compound & space group & case & method & remark & result \\
\hline
Hf$_{2}$SnSiO$_{8}$ & I$\bar{4}$m2 & under biaxial strain of +2% in the (001) plane & GGA-PBE & - & E(ε) − E(0) 9.812 meV/atom; average in-plane stress (σ$_{xx}$ + σ$_{yy}$)/2 (tensile > 0) 6.195 GPa \\
In$_{4}$Te$_{2}$SeS & P3m1 & under biaxial strain of -4.5% in the (0001) plane, other dimensions fixed & PBE+D3(BJ) & doubtful & E(ε) − E(0) 33.23 meV/atom \\